First-principles data

Ga$_{4}$CuNi$_{5}$ (space group P4/mmm, No. 123), (001) biaxial strain, ε = -2.4% | PBEsol | volume 11.6 Å³/atom
La4Y2Ge3Se3 (space group Cm) | PBEsol | formation energy -1.43 eV/atom
RhBaO$_{6}$Cl (space group P312, No. 149) | B1WC | computed smallest direct gap 2.337 eV
B2 LuZn (space group Pm-3m) | r2SCAN | density of states within about 0.2 eV of the Fermi level 0.645 states/eV per atom | mean Fermi velocity 5.266 10⁵ m/s
SnGe11Si2 (space group R3m), at 2 GPa | PBEsol | computed band gap 0.00 eV
ZnS$_{2}$C$_{2}$Se$_{6}$F$_{6}$ (space group R$\bar{3}$, No. 148), external pressure of 8 GPa | r2SCAN+D3(BJ) | volume 15.5 Å³/atom
Zn$_{3}$Hg$_{2}$MgTe$_{6}$ (space group P3m1, No. 156), under biaxial strain of -3.6% in the (10$\bar{1}$0) plane, other dimensions fixed | HSE06 | computed band gap 1.34 eV
Cd6S2Se3Te (space group Cm), +1.6% biaxial strain in the (001) plane | PBEsol | volume 28.3 Å³/atom